First-principles data

Zn atom on the Ga site of a Ga dangling bond backed by three N, near the interface of Si3N4 on the polar faces of Al0.25Ga0.75N, 0.6 Å deep in Al0.25Ga0.75N, measured from interface 1, its cation face (0001) adjoining Si3N4
functional: r²SCAN
remark: one site in one model; shallow levels aren't counted
lowest-energy charge state over the entire Al0.25Ga0.75N bandgap: 0.00 e